When aqueous [Co(H3SiO4)(OH)(H2O)4] (octahedral, quartet, ligand bound by 1 O, protonated at O ×3; ligand, in any protonation state: silicate) is calculated with ωB97M-V/SMD//B3LYP-D4 with no outer waters, the intrinsic atomic orbital charge on Co is 1.40 e, the intrinsic atomic orbital charge on the H3SiO4 ligand is -0.94 e, the mean intrinsic atomic orbital charge per water ligand is 0.06 e, the intrinsic atomic orbital charge on the hydroxide ligand is -0.69 e, the intrinsic atomic orbital charge on the most positive H is 0.428 e and the spin population on Co is 2.78.
When the aqueous [Co(NH3)4(H2O)2]³⁺ ion (singlet state, octahedral geometry) is calculated with ωB97M-V/SMD//B3LYP-D4 with no outer waters, the intrinsic atomic orbital charge on Co is 1.36 e, the mean intrinsic atomic orbital charge per ammonia ligand is 0.32 e, the mean intrinsic atomic orbital charge per water ligand is 0.19 e and the intrinsic atomic orbital charge on the most positive H is 0.450 e.
We ran ωB97M-V/SMD//B3LYP-D4 with no outer waters on aqueous [CoF4(OH)(H2O)]²⁻ (octahedral, singlet) and found that its intrinsic atomic orbital charge on Co is 1.58 e, its mean intrinsic atomic orbital charge per F ligand is -0.76 e, its intrinsic atomic orbital charge on the hydroxide ligand is -0.64 e, its intrinsic atomic orbital charge on the water ligand is 0.11 e and its intrinsic atomic orbital charge on the most positive H is 0.426 e.
We ran ωB97M-V/SMD//B3LYP-D4 with no outer waters on [Co(H2PO4)(H2O)5]²⁺(aq) (octahedral, singlet, ligand bound by 1 phosphoryl O, protonated at phosphoryl O ×2; ligand, in any protonation state: phosphate) and found that its intrinsic atomic orbital charge on Co is 1.51 e, its intrinsic atomic orbital charge on the H2PO4 ligand is -0.55 e, its mean intrinsic atomic orbital charge per water ligand is 0.21 e and its intrinsic atomic orbital charge on the most positive H is 0.456 e.
We ran ωB97M-V/SMD//B3LYP-D4 with no outer waters on aqueous [Co(C6H4NO2)(H2O)4]⁺ (octahedral, quartet, ligand bound by 1 carboxyl O and 1 ring N; ligand, in any protonation state: picolinate) and found that its intrinsic atomic orbital charge on Co is 1.41 e, its intrinsic atomic orbital charge on the picolinate ligand is -0.76 e, its mean intrinsic atomic orbital charge per water ligand is 0.09 e, its intrinsic atomic orbital charge on the most positive H is 0.433 e and its spin population on Co is 2.78.
We ran ωB97M-V/SMD//B3LYP-D4 with no outer waters on [Co(C2H4NO2)(H2O)4]⁺(aq) (octahedral, quartet, ligand bound by 1 amine N and 1 carboxyl O; ligand, in any protonation state: glycinate) and found that its intrinsic atomic orbital charge on Co is 1.41 e, its intrinsic atomic orbital charge on the glycinate ligand is -0.74 e, its mean intrinsic atomic orbital charge per water ligand is 0.08 e, its intrinsic atomic orbital charge on the most positive H is 0.434 e and its spin population on Co is 2.78.
We ran ωB97M-V/SMD//B3LYP-D4 with no outer waters on aqueous [Co(C6H5O7)(OH)(H2O)2]²⁻ (distorted octahedral, quartet, ligand bound by 1 alcohol OH and 2 carboxyl O, protonated at coordinated alcohol O; ligand, in any protonation state: citrate) and found that its intrinsic atomic orbital charge on Co is 1.38 e, its intrinsic atomic orbital charge on the citrate ligand is -2.68 e, its mean intrinsic atomic orbital charge per water ligand is 0.02 e, its intrinsic atomic orbital charge on the hydroxide ligand is -0.74 e, its intrinsic atomic orbital charge on the most positive H is 0.429 e and its spin population on Co is 2.76.
When the [Co(C2H4NO2)(OH)(H2O)3] species in an aqueous medium (octahedral, quartet, ligand bound by 1 amine N and 1 carboxyl O; ligand, in any protonation state: glycinate) is calculated with ωB97M-V/SMD//B3LYP-D4 with no outer waters, the intrinsic atomic orbital charge on Co is 1.37 e, the intrinsic atomic orbital charge on the glycinate ligand is -0.77 e, the mean intrinsic atomic orbital charge per water ligand is 0.07 e, the intrinsic atomic orbital charge on the hydroxide ligand is -0.80 e, the intrinsic atomic orbital charge on the most positive H is 0.426 e and the spin population on Co is 2.76.